Computed values

crystal	space group	functional	V/N [A^3/atom]
TaZnAl₂	I-4m2	SevenNet-l3i5 (machine-learned potential)	15.7
Ba₄CuAuAs₂	P4/mmm	hybrid DFT (HSE06)	31.6
NiCu2	P-3m1	LAK	11.7
RhLi₇	Fm-3m	PET-OMat-S (machine-learned potential)	15.6